Calculated properties

RbCaCuH4 [P2_1/m] by r2SCAN -> electron effective mass me* at 8° from the (001) normal 0.61 mₑ, electron effective mass along b 0.66 mₑ, electron effective mass at 8° from the a axis 0.74 mₑ